Calculated properties

formula, space group, system, theory, remark, result
ZrTa₂WC₄, I4̄m2, -, BEEF-vdW, doubtful: it includes the strain energy of another functional's geometry, ΔHf -0.49 eV atom⁻¹
Zr₈C₄O₃, C2/m, "neutral H interstitial defect, simulation box of 30 atoms", DFT-HSE06, -, average DOS within approximately ±0.4 eV of the Fermi level 0.288 states/eV per atom
Li3CdTi4Al4Ga4, Fmm2, -, DFT-PBEsol, -, calculated bandgap 0.00 eV
ZrMo₃C₂N₂(010) surface, C2/m, t_film = 5.9 Å, DFT-r2SCAN, -, specific surface energy 2.44 J m⁻²
VAu₃(0001) surface, P6₃/mmc, t_film = 4.6 Å, DFT-PBEsol, not the ground state, net magnetic moment μ 0.69 μB/atom
K₂MgH₄(001) surface, I4/mmm, t_film = 13.4 Å, HSE12s, -, "calculated direct gap Eg,dir 3.582 eV"
Sc2Ta3C4, C2/m, "(001) surface, 20.6 Å film", DFT-r2SCAN, -, specific surface energy 1.76 J m⁻²
Zr₃IrGa₅, P31m, -, DFT-r2SCAN, -, lattice constant a 6.676 Å; lattice constant c 4.042 Å
Fe2GeO5, Cmcm, "(001) surface, 14.2 Å film", DFT-PBEsol, -, average DOS within approximately ±0.2 eV of the Fermi level 0.357 states/eV per atom; spin polarization near the Fermi level 5.87 %; max. atomic spin moment ms 3.648 μB
La₃Pt₃InGa₂, Amm2, -, DFT-PBEsol, -, average DOS within approximately ±0.4 eV of the Fermi level 0.626 states/eV per atom; modulus of rigidity (Hill average) 34.37 GPa; VRH Young's modulus 92.45 GPa; largest normal-mode wavenumber at the simulation cell's Brillouin-zone center 174.7 cm⁻¹; νH 0.345; polycrystalline longitudinal elastic wave velocity vl 3.689 km s⁻¹
HfTaN₂(101̄0) surface, P3̄m1, t_film = 7.7 Å, DFT-HSE06, doubtful: it includes the strain energy of another functional's geometry, specific surface energy 1.77 J m⁻²
Ba2UZnO6, Fm-3m, -, DFT-HSE06, -, calculated widest DOS gap near the Fermi level EF 3.624 eV; calculated ε(lowest unoccupied) − ε(highest occupied) 3.624 eV
beta-Na₂ThF₆(101̄0) surface, -, t_film = 10.4 Å, HISS, -, ionisation energy 10.34 eV
PtCu₃, Pm3̄m, "Pt-site Ti, substituted fraction x = 1/8", DFT-HSE06, -, substitutional energy 0.99 eV
AlB2-type HfB2, P6/mmm, "Nb substituting for Hf, 1 in 8", PBEsol+DMFT, -, max. long-lived d moment (PM state) 0.107 μB; max. instantaneous d moment 1.675 μB
YAgZrS₄, Imma, -, DFT-PBEsol, -, median of the energy distribution of optical transitions 3.530 eV; hole effective mass mh* harmonically averaged over directions 0.346 m0
TiV8Mo3, P3m1, "Pb substituting for Mo (next to 3 Mo, 1 Ti and 12 V), 1 in 9", DFT-PBEsol, -, average DOS within approximately ±0.4 eV of the Fermi level 0.900 states/eV per atom
Ag₅Sn(010) surface, Cmmm, t_film = 18.1 Å, DFT-PBEsol, -, specific surface energy 1.19 J m⁻²
MgSeO4, I-4, -, evGW0@PBEsol, -, calculated widest DOS gap near the Fermi level EF 8.450 eV; calculated ε(lowest unoccupied) − ε(highest occupied) 8.450 eV
PdCuBr₆, C2/m, "isolated sheet, 1-layer-thick film", DFT (LDA), doubtful: it includes the strain energy of another functional's geometry, ΔHf -0.49 eV atom⁻¹
Al₆As₅Se, C2/m, -, MACE-MPA-0 (machine-learned potential), -, modulus of rigidity (Hill average) 43.79 GPa; VRH Young's modulus 111.1 GPa; largest normal-mode wavenumber at the simulation cell's Brillouin-zone center 283.6 cm⁻¹; νH 0.268; polycrystalline longitudinal elastic wave velocity vl 5.474 km s⁻¹; transverse acoustic velocity vT in polycrystalline form 3.081 km s⁻¹
PtGaS, P21, "(100) surface, 11.0 Å film", OFR2, -, ionisation energy 5.07 eV
CoSn₄(110) surface, Ccce, t_film = 10.9 Å, HSEsol, -, work function Φ 4.28 eV
RhPt₃In, -, "(001)-oriented film, t_film ≈ 8 Å, surface ∥ parent {110}_tet", DFT-PBEsol, -, average DOS within approximately ±0.2 eV of the Fermi level 1.117 states/eV per atom